| compound | space group | theory | computed band gap [eV] |
|---|---|---|---|
| La3YSe6 | No. 206 | r²SCAN | 2.41 |
| Li6W2Te3Se4 | No. 5 | HSE06 | 1.08 |
| SrAl2Te4 | Fddd | HSE06 | 2.48 |
| norbergite-type Al3BO6 | - | HSE06 | 7.62 |
| Na4Bi3TaO12 | R-3 | HSE06 | 2.81 |
| RbKCuP | No. 11 | HSE06 | 1.86 |
| Cu4Mg4NiO9 | C2/m | HSE06 | 3.15 |
| Mn2HfO7 | No. 205 | HSE06 | 2.59 |
| Ag16CdIn15Se16S15I | No. 1 | HSEsol | 1.15 |
| Ca2HfGeO6 | No. 14 | HSE06 | 6.28 |
| YNi3P3 | No. 139 | r²SCAN | 0.00 |
| Mn4VN5 | I4/m | HSE06 | 0.00 |
| CuPt-ordered InAs0.5P0.5 | No. 160 | HSE06 | 0.76 |
| Hf2TiSnO8 | P2 | HSE06 | 4.97 |
| AgCu2TaTe2S2 | Cmm2 | r²SCAN | 1.37 |
| Rb4NaLi3O4 | Cm | DD-r2SCANH with spin-orbit coupling | 5.31 |
| CaCe2UO8 | No. 139 | HSE06 | 3.25 |
| Bi8Ge3O18 | No. 1 | HSE06 | 3.10 |
| CaSnTe2 | R-3m | HSE06 | 1.52 |
| Si15As16P2S15 | P1 | G0W0 with spin-orbit coupling | 0.89 |
| GaZrF7 | No. 67 | r²SCAN | 6.21 |
| PbCdI4 | No. 62 | HSE06 | 3.11 |
| Ag8MnIn7Te12Se3I | No. 1 | HSE06 | 1.07 |
| C3F4 | No. 60 | HSE06 | 6.65 |